Calculated properties

formula & space group & case & theory & emission bandwidth at 300 K for hole capture by a center of charge 0 [eV] \\
\hline
cubic Zn$_{7}$MgSe$_{8}$ & #216 & C replacing Zn, ordered alloy, 24g, Se×4 at 2.46 Å on average & HSE06 hybrid DFT & 0.50 \\